compound  symmetry  case  functional  calculated band gap [eV]
Sc4InGeC2  P-6m2, No. 187  -  DFT-PBEsol  0.0
Rb2InBiIBr5  P1, No. 1  -  DFT-r2SCAN  1.6
AuAlSe2  I-42d, No. 122  -  DD-RSH-CAM  1.4
Zn3Si  P6_3/mmc, No. 194  on the lattice of Cu3Si  DFT-PBEsol  0.0